First-principles data

crystal & space group & system & theory & remark & result \\
\hline
orthorhombic Ca₃Ag₂Zn & #65 & - & PBEsol & - & Debye temperature from elastic constants 214.9 K \\
orthorhombic Au₆Ag₅Cu & #71 & neutral native Au interstitial, 36-atom supercell & r2SCAN & - & electronic DOS in a window of about ±0.4 eV centered on the Fermi energy 0.265 states/eV per atom \\
trigonal W₂MoS₅Te & #156 & As substitutional on S (site 2 of 5), 1 of 20 replaced & MS2 & doubtful: it includes the strain energy of another functional's geometry & ΔE_sub 1.9 eV \\
tetragonal TiPt₅P & #123 & neutral Ti vacancy, 28-atom supercell & r2SCAN & doubtful & electronic DOS in a window of about ±0.4 eV centered on the Fermi energy 0.315 states/eV per atom \\
monoclinic Tl₂PbZrS₄ & #15 & neutral Tl on the Zr site, relative to the pure elements, supercell of 32 atoms & r2SCAN+SOC & doubtful: it includes the strain energy of another functional's geometry & ΔEf 5.9 eV \\
LaAsS & Pnma & neutral As-on-S antisite, 48-atom cell & HSE06 & doubtful: the k-points may have missed a band edge, or a crossing of bands & calculated gap between the highest occupied and lowest unoccupied levels 0.025 eV \\
orthorhombic CdHg₂Se₂Te & #36 & (110) slab, 19.8 Å thick film & SOGGA & - & CBM depth below vacuum 4.8 eV \\
Ba2Pd6BSb & C2/m & neutral B interstitial, 30-atom cell, from the pure elements & r2SCAN+SOC & doubtful: it includes the strain energy of another functional's geometry & ΔEf 0.7 eV \\
Ba2Sr3Ca4 & C2/m & - & vdW-DF3-opt1 & - & electronic DOS in a window of about ±0.2 eV centered on the Fermi energy 1.401 states/eV per atom \\
monoclinic Fe₅Co₂Ni & #6 & neutral Ni vacancy, 32-atom supercell & HSE06 & - & electronic DOS in a window of about ±0.4 eV centered on the Fermi energy 0.327 states/eV per atom; near-EF spin polarization -32.32 %; net spin magnetization integrated over the cell 76.35 μB; largest local spin magnetic moment μ_spin 3.159 μB \\
CuBS2 & I-42d & Re substituting for Cu, 10% Re & PBEsol & - & net spin magnetization integrated over the cell 2 μB \\
rhombohedral BaZn₂Al & #166 & - & GAM & - & calculated band gap 0.0 eV \\